| Crystal | Space group | Functional | Result |
|---|---|---|---|
| Tb7Se8 | #225 | Meep, on r²SCAN | wire-grid extinction ratio at 365 nm 8.0 dB; wire-grid transmittance at 365 nm 79 % |
| BaAg4Al6 | #187 | r2SCAN meta-GGA | density 5.70 g/cm³; energy above competing phases 17 meV/atom; cohesive energy 3.35 eV/atom; states at Fermi level 0.25 per eV per atom |
| CaNi3 | #166 | r2SCAN meta-GGA | width of the hyperbolic range of photon energy 0.00 eV; chroma C* 5; lightness L* 81; redness a* 0.00; yellowness b* 5; least plasma energy over polarisations 2.73 eV |
| Cr4SnS8 | #216 | r2SCAN meta-GGA | shear modulus 33 GPa; Young's modulus 84 GPa |
| AgCd2InS4 | #121 | r²SCAN+rVV10 | density 4.85 g/cm³; energy above competing phases 5 meV/atom; cohesive energy 3.25 eV/atom |
| HT-clinoenstatite magnesium metasilicate(110) surface | - | r2SCAN meta-GGA | ionization energy 7.3 eV |
| Sc2In4O9 | #165 | r2SCAN meta-GGA | bulk modulus 181 GPa |
| Al2AsP | #115 | r²SCAN with independent particles and HSE06's gap, at long wavelengths | long-wave birefringence by independent particles 0.006; long-wave refractive index by independent particles 2.76 |